diamond cubic Si (Fd-3m), substitutional Ga adjacent to substitutional Ga (Ga_Si–Ga_Si), charge -1, spin 1/2, about D3d symmetry, nucleus: Si with 3 Si at 2.34 to 2.36 Å and 1 Ga at 2.38 Å, 2.38 Å from the atom with the most spin, mean of 6 alike
functional: HSE06
remark: the isotropic part lacks core polarization
²⁹Si Fermi contact term: -5.52 MHz
anisotropic HF interaction constant b for ²⁹Si (defined by A∥ = a + 2b): -2.84 MHz